Computed values

HSE06 + Boltzmann transport with a constant relaxation time predicts that the barium palladium germanide Ba₂Pd₅Ge₄ (Cmce) (r2SCAN cell and atomic positions, with b > a > c) (remark: the same calculation in r2SCAN missed its lab check on Hall coefficients for a constant mean free path; so anisotropic that a polycrystal's value can lie far from the mean) has an ordinary Hall coefficient for B ∥ a and ω_cτ ≪ 1 at 295 K (R_H < 0 for electrons) of -3.39 ×10⁻¹⁰ m³/C, a 295 K ordinary Hall coeff. (low field, B along b, − for electrons, + for holes) of 8.42 ×10⁻¹⁰ m³/C, a 295 K low-field ordinary Hall coefficient (B along c, electrons negative, holes positive) of 9.83 ×10⁻¹⁰ m³/C and a directionally averaged low-field Hall coefficient R_0 at T = 295 K of 4.96 ×10⁻¹⁰ m³/C.
LAK + Boltzmann transport with a constant mean free path predicts that the Ba-Pt compound BaPt₅ (P6/mmm) (r²SCAN geometry) (remark: the same calculation in r2SCAN missed its lab check; the mean Hall coefficient's sign depends on the scattering that is assumed; may not be converged) has an ordinary Hall coefficient for B ∥ a and ω_cτ ≪ 1 at 295 K (R_H < 0 for electrons) of -0.688 ×10⁻¹⁰ m³/C, a 295 K low-field ordinary Hall coefficient (B along c, electrons negative, holes positive) of 1.50 ×10⁻¹⁰ m³/C and a directionally averaged low-field Hall coefficient R_0 at T = 295 K of 0.040 ×10⁻¹⁰ m³/C.
LAK + Boltzmann transport with a constant mean free path predicts that alpha-Ta (r²SCAN geometry) (remark: the same calculation in r2SCAN missed its lab check) has an ordinary Hall effect (OHE) coefficient at 295 K (weak field, negative for electrons) of 0.949 ×10⁻¹⁰ m³/C.
r²SCAN + SOC + Boltzmann transport with a constant relaxation time gives the Al-Ir compound Al₃Ir (P6₃/mmc) (r²SCAN geometry) (remark: the same calculation in r2SCAN missed its lab check on Hall coefficients for a constant mean free path; a component's sign depends on the scattering that is assumed) an ordinary Hall coefficient for B ∥ a and ω_cτ ≪ 1 at 295 K (R_H < 0 for electrons) of 10.2 ×10⁻¹⁰ m³/C, a 295 K low-field ordinary Hall coefficient (B along c, electrons negative, holes positive) of 20.5 ×10⁻¹⁰ m³/C and a directionally averaged low-field Hall coefficient R_0 at T = 295 K of 13.6 ×10⁻¹⁰ m³/C.